With r²SCAN+rVV10, we obtain for Pnnm RuP2(101) on a Fd-3m Ge(100) substrate an interfacial work of separation of 1.99 J/m2, a minimum interfacial distance of 2.51 angstrom and an interfacial dipole of 0.209 eV.